First-principles data

Compound, Symmetry, System, Theory, Remark, Result
ordered HgS0.5Se0.5, Amm2, -, LDA, -, density of states N(E) averaged over approximately E_F ± 0.2 eV 0.376 states/eV per atom; average Fermi velocity 6.198 10⁵ m/s
Mo, Im-3m, -, GGA-PBE, -, density of states N(E) averaged over approximately E_F ± 0.2 eV 0.639 states/eV per atom; average Fermi velocity 7.759 10⁵ m/s
B2 cobalt aluminide, Pm-3m, -, r²SCAN, -, density of states N(E) averaged over approximately E_F ± 0.2 eV 0.346 states/eV per atom; average Fermi velocity 2.980 10⁵ m/s
corundum-type Ti2O3, R-3c, +1% biaxial strain in the (0001) plane, WC, doubtful, density of states N(E) averaged over approximately E_F ± 0.2 eV 0.378 states/eV per atom